Computed values

1. YScTa2O8 [P2, monoclinic], O-site F (F_O) (next to 2 Ta and 1 Y), F doping level: 12.5%: r²SCAN unit-cell edge length a 4.984 angstrom, lattice parameter b 5.615 angstrom, c-axis lattice parameter 5.260 angstrom, mean dopant–neighbour distance over the 3 closest atoms 2.232 angstrom, ΔV_atom/V_atom 0.304 %
2. TiVSiGe [Pm, monoclinic], Ge-site Ga (Ga_Ge), 1 in every 6, with -0.8% equibiaxial strain parallel to (010) in the ordered crystal's frame: GGA-PBEsol unit-cell edge length a 2.778 angstrom, lattice parameter b 3.708 angstrom, c-axis lattice parameter 5.601 angstrom, mean dopant–neighbour distance over the 12 closest atoms 2.738 angstrom, ΔV_atom/V_atom 0.227 %
3. Hf4TiN5 [I4/mmm, tetragonal], Hf-site Nb (Nb_Hf) (site 2 of 2), 1 out of 20: GGA-PBEsol unit-cell edge length a 3.148 angstrom, c-axis lattice parameter 22.26 angstrom, mean dopant–neighbour distance over the 6 closest atoms 2.243 angstrom, ΔV_atom/V_atom -0.299 %
4. ScLiSn [F-43m, cubic], Li-site Cd (Cd_Li), 1 out of 8: GGA-PBE unit-cell edge length a 6.375 angstrom, mean dopant–neighbour distance over the 8 closest atoms 2.871 angstrom, ΔV_atom/V_atom 2.259 %
5. GaAlO3 [R32, rhombohedral]: GGA-PBEsol unit-cell edge length a 4.894 angstrom, c-axis lattice parameter 13.23 angstrom, ρ 5.254 g/cm3, average distance from each atom to its closest neighbor 1.897 angstrom, average distance d_avg from Al to the 6 nearest atoms 1.927 angstrom
6. β-InGaO3: GGA-PBE unit-cell edge length a 13.18 angstrom, lattice parameter b 3.261 angstrom, c-axis lattice parameter 6.078 angstrom, ρ 6.042 g/cm3, average distance from each atom to its closest neighbor 1.922 angstrom, conventional unit cell angle β 101.8 °
7. InAlPAs [Pmm2, orthorhombic], Al-site Pb (Pb_Al), 1 out of 8: r²SCAN unit-cell edge length a 4.124 angstrom, lattice parameter b 4.130 angstrom, c-axis lattice parameter 5.830 angstrom, mean dopant–neighbour distance over the 4 closest atoms 2.753 angstrom, ΔV_atom/V_atom 2.765 %
8. ZrSiS [P4/nmm, tetragonal], S-site O (O_S), 1 out of 8: r²SCAN unit-cell edge length a 3.506 angstrom, c-axis lattice parameter 8.161 angstrom, mean dopant–neighbour distance over the 5 closest atoms 2.572 angstrom, ΔV_atom/V_atom -2.267 %